compound	symmetry	case	theory	remark	result
Al-terminated theta-CuAl2(110) joined to Al2-terminated theta-CuAl2(110) through 3.3 × 10¹⁴ atoms cm⁻² of oxygen	-	listed from the bottom up, close-packed rows parallel	RPBE	the same calculation in r2SCAN missed its lab check; an idealized interface	smallest work of separation among the possible fracture planes 1.75 J m-2
fcc Ir symmetric tilt Σ5 (310)/[001] GB with C solute	-	most stable site, one solute atom per 0.94 nm²	r²SCAN	-	solute-to-nearest-Ir distance for the C solute 2.02 Å; net Bader charge of the C solute -0.59 e; Voronoi volume VV of solute C 10.5 Å^3
4H-SiC	P63mc	W on Si's site, 4H polytype, charge +1, spin 1/2, on the quasi-cubic site of Si, about Cs symmetry, nucleus: Si with 4 C at 1.87 to 1.90 Å, 3.14 Å from the atom with the most spin, mean of 2 alike	HSE	the isotropic part lacks core polarization	²⁹Si principal hyperfine coupling constant (smallest in magnitude) -15.0 MHz; middle principal silicon-29 HFC value by magnitude -15.5 MHz; ²⁹Si HF tensor principal value Aii (largest in magnitude) -19.2 MHz
amorphous InGaZnO4	-	O atom (bonded to 1 In, 2 Ga and 1 Zn; 3.53 Å from the defect) at interstitial H (charge +1; as a hydroxyl; nearest metals In at 2.5 Å, In at 2.7 Å, Ga at 2.7 Å, Ga at 2.9 Å and In at 3.1 Å)	r²SCAN	not checked against measurements; a learned potential made the glass; without the cell's charged background, about 0.2 eV higher per unit of positive charge; with the core hole its sign may differ	O 1s BE shift (initial state only) vs. mean O BE of the defect-free film 0.47 eV; change in the atom's initial-state O 1s binding energy on introducing the defect -0.07 eV